Simulation summary

compound; system; theory; remark; indium 3d core-level binding energy minus its mean value in the film without defects [eV]
amorphous oxide with a metal composition of In:Ga:Zn = 10:1:1; "In atom (neighbours O at 2.17, 2.20, 2.21, 2.29 and 2.31 Å; H at 1.81 Å; nearest metal In at 3.36 Å; 1.81 Å from the defect) at interstitial H (charge -1; as H on metal; nearest metals In at 1.8 Å, In at 2.6 Å, In at 2.9 Å, In at 3.0 Å and In at 3.1 Å)"; r²SCAN ΔSCF; "not checked against measurements; a learned potential made the glass; the structure isn't a minimum in HSE06; usually not the lowest form at this charge; without the cell's charged background, about 0.2 eV higher per unit of positive charge"; -0.38